Computed values

1. PtVMoS6 (Cm), at 2 GPa: rev-vdW-DF2 mean atomic volume 16.9 Å³ per atom
2. AlB2-type NbB2 (P6/mmm): CHGNet 0.3.0 (machine-learned potential) mean atomic volume 9.4 Å³ per atom